First-principles data

At the r2SCAN meta-GGA level, the (100) surface plane of orthorhombic La-123 (top layer Cu3O5, then Ba2LaO2) shows a vacuum work function of 6.26 eV.
According to r2SCAN meta-GGA, a neutral missing Ba atom (VBa) in Ba3Ca2Si2N6 (C2/c) (8f site at (0.06, 0.24, 0.99), Ba-rich conditions) has a formation energy of the unrelaxed defect of 5.64 eV and a change in net magnetic moment of 2 μB.
According to r2SCAN+rVV10 with HSE06 band edges, Te-site F (FTe) in ordered ZnTe0.5Se0.5 (I-42d) has a (+/-) charge transition level above the VBM of 1.45 eV and a (+/-) charge transition level below the CBM of 0.84 eV.
According to DD-RSH-CAM, an interstitial Cr atom (Cr_i) in cubic dysprosium oxide (remark: further charges may be stable) has a photoluminescence linewidth at 300 K for recombination of a valence-band hole with the defect in charge state +2 of 0.89 eV.
According to HSE06 hybrid DFT, the F-Sn pair (F_i–Sn_Hf) in monoclinic hafnium oxide (P21/c) (remark: Sn_Hf–F_i can rearrange into a lower defect; F_i can rearrange into a lower defect) has a binding energy Eb (> 0 is attractive) for Fermi energy at mid-gap of 0.06 eV and a binding energy Eb (> 0 is attractive) for Fermi energy at the conduction band edge of 0.12 eV.
According to r2SCAN with HSE06 band edges, O-site N (NO) in Au2O3 (gold(III) oxide) (Fdd2) (16b lattice site, (x, y, z) = (0.02, 0.33, 0.13), host decomposition phases as chemical reservoirs) has a midgap formation energy of 3.39 eV.
According to r2SCAN meta-GGA, the (10-11) surface plane of D019 MoRh3 (P63/mmc) (top layer 2 Rh, then MoRh) has a vacuum work function of 4.49 eV.
At the r2SCAN meta-GGA level, the (100) surface plane of CaYAgZn (P4mm) (top layer a half layer of AgZn, then CaY) shows a surface energy per unit area of 1.10 J/m².
At the r2SCAN meta-GGA level, the (100) surface of Ti3P (P42/n) (ending in Ti over P and Ti) shows a surface energy per unit area of 2.15 J/m².
At the HSE06 hybrid DFT level, the H-Cl pair (H_i–Cl_O) in cuprite cuprous oxide shows a binding energy Eb (> 0 is attractive) for Cl_O^+ + H_i^+ → (Cl_O–H_i)^2+ of 0.14 eV, a binding energy Eb (> 0 is attractive) for Cl_O^+ + H_i^0 → (Cl_O–H_i)^+ of 0.66 eV and a binding energy Eb (> 0 is attractive) for Cl_O^0 + H_i^0 → (Cl_O–H_i)^0 of 1.66 eV.
According to r2SCAN+rVV10 with HSE06 band edges, H vacancy in Na2SiO2(OH)2·4H2O (P-1) (site 2i at 0.28 0.92 0.44, in the growth that favours it most) has a formation energy in the +1 charge state with the Fermi level at the valence band maximum of 0.83 eV, a formation energy in the 0 charge state with the Fermi level at the valence band maximum of 2.07 eV and a formation energy in the -1 charge state with the Fermi level at the valence band maximum of 4.15 eV.
According to HSE06 hybrid DFT, a Mg interstitial (Mg_i) in ordered Mg0.25Cd0.75O (P-43m) (remark: further charges may be stable) has a (2+/+) charge transition level above the VBM of 1.71 eV, a (2+/+) charge transition level below the CBM of 0.12 eV, a (+/0) charge transition level above the VBM of 1.80 eV and a (+/0) charge transition level below the CBM of 0.03 eV.